First-principles data

Within DFT-LDA, monoclinic Tl2TeSeO6F2 (space group Pm) (remark: doubtful: it includes the strain energy of another functional's geometry) is found to have an excess enthalpy over a mechanical mixture of P21/m TlSeO3F and P21/m TlTeO3F of -0.534 meV atom⁻¹.